Within TASK, Sm2MgS4 (space group Fd-3m) (remark: 4f levels left out) is found to have a computed band gap of 2.97 eV.

BaSb$_2$O$_6$ (barium antimonate) (space group P$\bar{3}$1m, trigonal) was studied in an optimally tuned hybrid with spin-orbit coupling, where its computed band gap equals 5.90 eV.

ZrSi$_2$O$_6$ (space group C2/c, monoclinic) was studied in G0W0 with spin-orbit coupling, where its computed band gap equals 8.29 eV.

ZnBi$_2$O$_4$ (space group C2/m, monoclinic) was studied in DD-RSH-CAM with spin-orbit coupling, where its computed band gap equals 3.68 eV.

Within HSE06, Pt$_2$NaSe$_3$ (space group P6$_3$mc, hexagonal) is found to have a computed band gap of 1.68 eV.

Within HSE06, monoclinic perovskite bismuth scandate is found to have a computed band gap of 3.81 eV.

Ag2GeTeSe2 (space group Cmc21) was studied in HSE06+D3, where its computed band gap equals 1.07 eV.

Na$_2$CsAsO$_4$ (space group I$\bar{4}$2m, tetragonal) was studied in HSE06, where its computed band gap equals 5.22 eV.